Calculated properties

Q: What does DFT-PBEsol give for B2NAs (P-4m2)?
A: The incompressibility is 206 GPa.